compound, symmetry, system, functional, remark, ε(0)
AlInN₂, P4̄m2, -, r2SCAN+D4, -, 10
Ba2YAg5S6, C2/m, -, DFT-PBEsol, -, 15
K₃ClBr₂, P3̄m1, under 0.5 GPa, DFT (LDA), -, 5
CdZn₃STe₃, Amm2, -, DFT-PBEsol, doubtful, 11
orthorhombic BeSiN2, Pna21, at 5 GPa, DFT-r2SCAN, -, 8
CsCaCO₃F, P6̄m2, -, DFT-PBEsol, -, 10
AgInCl₄, I4̄, -, DFT-PBEsol, -, 6
Sr2ZnO2Br2, C2/m, -, DFT-PBEsol, -, 12
ZnBr3, C2, -, DFT-r2SCAN, -, 6
Zn₆TiO₈, Fm3̄m, -, DFT-r2SCAN, -, 26
Cs₂Y₂S₃Te, P3m1, -4.5% (0001) biaxial strain, DFT-r2SCAN, -, 12
BeHgS₂, Cm, +1.5% (001) biaxial strain, DFT-PBEsol, doubtful, 14